Simulation summary

GeSiN2 (space group Pna21, no. 33) by DD-r2SCANH with spin-orbit coupling → theoretical VBM–CBM gap 3.23 eV
Se3S (space group P3121, no. 152) by r2SCAN+rVV10 → magnetic moment 0.00 μB per atom
Cu2SiTe2Se (space group Cmc21, no. 36) by r2SCAN → E_form -0.16 eV atom⁻¹
Hf2ZnSi2As2 (space group P-4m2, no. 115), spin-orbit: if heavy by Ziman's formula (on r2SCAN's electron-phonon coupling, with PBEsol's spin-orbit correction) → relative increase in electron-phonon resistivity with temperature at 300 K in r²SCAN (spin-orbit correction included, if any) 0.396 % per K
Si19As6H6F4 (space group P3, no. 143) by r2SCAN → incompressibility 41 GPa
Mg8Se2S13 (space group P1, no. 1), temperature: 300 by Boltzmann equation in PET-MAD, on a structure that the potential relaxed and DFT didn't → direction-averaged lattice thermal conductivity at 300 K from the phonon BTE with a machine-learning interatomic potential 0.94 W/(m·K), phonon thermal conductivity in the direction of highest conductivity at 300 K from Boltzmann transport calculations with an ML potential 0.97 W/(m·K), MLIP-BTE phonon thermal conductivity at 300 K, minimised over all directions 0.91 W/(m·K), κL anisotropy (max/min) at 300 K from the phonon BTE with an ML potential 1.06, average lattice thermal conductivity without isotope scattering at 300 K from the Boltzmann transport equation with a machine-learned interatomic potential 0.94 W/(m·K), mode-averaged relative phonon linewidth ⟨Γ/ω⟩ (MLFF + BTE, 300 K) 6.68 %
Er3MgHg4 (space group Im-3m, no. 229) by LDA → density 12.44 g/cm³, density of states at the Fermi level 0.36 per eV per atom
monoclinic NiP2 (space group C2/c) by r2SCAN → magnetic moment 0.00 μB per atom
Ti2InB2 (space group P-6m2) by r2SCAN → resistivity ρ at 300 K 14.1 micro-ohm cm
NdAlO3 perovskite (space group R-3c, no. 167) by GW (G₀W₀@r2SCAN) (remark: 4f levels left out) → theoretical VBM–CBM gap 6.66 eV
Mg2Ti3O8 (space group Pmn21, no. 31) by r2SCANh → ε_inf 4.27, lowest optical phonon frequency at Γ 85 cm^-1, maximum zone-center phonon frequency with LO-TO splitting 799 cm^-1
Na3TeF (space group Pm-3m, no. 221) by r2SCAN → E_form -1.86 eV atom⁻¹
ScZr3N4 (space group Pm-3m, no. 221) by r2SCAN → minimum over directions of the phonon-limited resistivity ρ at 300 K (r2SCAN, with SOC correction if any) 12.72 micro-ohm cm
SrTeO3 (space group P21/c), no spin by r2SCAN → density 5.11 g/cm³, E_coh per atom 4.59 eV atom⁻¹; vs measured: SrTeO3 (phase not stated): density = 4.82 g/cm³
Mg3WN4 (space group Pmn21, no. 31) by Boltzmann equation in r2SCAN → wave-like tunneling fraction of the lattice thermal conductivity at 300 K from the Boltzmann transport equation with r2SCAN 0.63 %, lattice thermal conductivity anisotropy ratio κ_max/κ_min at 300 K (BTE, r2SCAN) 1.32, lowest principal lattice thermal conductivity at 300 K from the phonon Boltzmann equation with r2SCAN force constants 31.68 W/(m·K), average phonon broadening relative to mode frequency at 300 K from the BTE with the r2SCAN functional 0.66 %, average κL (r2SCAN, 300 K) 37.4 W/(m·K)
YZrAl6 (space group P4/mmm, no. 123), spin-orbit: if heavy by r2SCAN → r2SCAN resistivity of a square wire of width 8 nm at 300 K, including any spin-orbit correction 29.6 micro-ohm cm